Simulation summary

Ge dangling-bond centre with two Ge and one Si neighbours near the interface of SiO₂ and relaxed Si₀.₂₅Ge₀.₇₅(001), 0.5 Å into the Si0.25Ge0.75 from interface 2, total charge 0, reaction: Ge-H + HF → Ge-F + H2 / RPBE (remark: one path at one site in one model; the products have a lower arrangement; not checked against measurements) / ΔE of the final state (reference: passivated site alone at q = 0 and free HF): 0.85 eV